DFT results

With PBEsol+D3(BJ), we obtain for BaMg2P2 in P-3m1 (remark: doubtful: it includes the strain energy of another functional's geometry) an energy difference ΔE with respect to the I4/mmm phase of -28.39 meV atom⁻¹.
With AM05, we obtain for BaMgAg2 in R-3m a DOS within ~0.2 eV of EF of 0.511 states/eV per atom, a ⟨vF⟩ of 6.152 10⁵ m/s, a GH of 19.79 GPa, a Young's modulus (Voigt–Reuss–Hill average) of 50.55 GPa, a C11 of 78.13 GPa and a C12 of 31.16 GPa.
Calculations on AuSn2Sb (gold tin antimonide) in R-3m, no. 166 with PET-OMat-S (machine-learned potential) yield a mean atomic volume of 26.5 Å3/atom.
Calculations on Zr2VS2Se4 in P3m1, no. 156 with rVV10 yield a lowest optical phonon frequency at Γ (imaginary shown as negative) of -90.51 cm-1.
Calculations on ordered In0.5Al0.5BN2 in Pm, no. 6 with mTASK yield an electron band mass of 0.34 m₀.
Calculations on K2MgH3F in Immm, no. 71 (biaxially strained by +2% in the (001) plane, cell otherwise fixed) with DD-PBE0 yield a calculated bandgap of 6.30 eV.
With DFT-PBEsol, we obtain for Cs3RbCu2As2 in Pm a Debye temperature from elastic constants of 122.2 K.
Calculations on Pd2PtSn4 intermetallic in C2/m, no. 12 with r2SCAN+SOC (remark: doubtful: it includes the strain energy of another functional's geometry) yield a formation energy referenced to the C2/m phases of Pd3Sn4 and Pt3Sn4 of -26.92 meV atom⁻¹.